{"compound": "CoPtBr6", "space_group": "R-3", "method": "PET-OMat-S (machine-learned potential)", "C44 [GPa]": 15.25, "Voigt-Reuss-Hill Poisson ratio ν_VRH": 0.294, "polycrystalline longitudinal sound velocity [km s⁻¹]": 2.786, "polycrystalline shear wave velocity [km s⁻¹]": 1.505, "Debye temperature from elastic wave velocities [K]": 168.9}
{"compound": "ordered Hg0.2Zn0.8S0.2Se0.8", "space_group": "R3m", "method": "PET-OMat-S (machine-learned potential)", "C44 [GPa]": 21.81, "Voigt-Reuss-Hill Poisson ratio ν_VRH": 0.305, "polycrystalline longitudinal sound velocity [km s⁻¹]": 3.930, "polycrystalline shear wave velocity [km s⁻¹]": 2.081, "Debye temperature from elastic wave velocities [K]": 239.3}